compound  system  theory  remark  initial-state contribution to the Ga 1s binding energy shift from the average over Ga atoms in the defect-free film [eV]  Ga 1s binding energy shift in the initial-state approximation, relative to the same atom without the defect [eV]
amorphous InGaZnO₄ cooled from the melt at 270 K/ps  Ga atom (bonded to 5 O; to 4 O without the defect; 2.42 Å from the defect) at an O vacancy holding one H (charge -1; as H on metal; the missing O was bonded to 2 In and 2 Ga; nearest metals Ga at 2.1 Å, In at 2.4 Å, Ga at 2.4 Å, In at 2.8 Å and In at 3.2 Å)  DFT-r2SCAN  not checked against measurements; a learned potential made the glass; it may ionize in a larger cell; metals trap two of the electrons, and in HSE06 such forms are almost never as stable as charge +1; includes a lasting rearrangement of the glass; without the cell's charged background, about 0.2 eV higher per unit of positive charge; with the core hole its sign may differ  -0.22  -0.09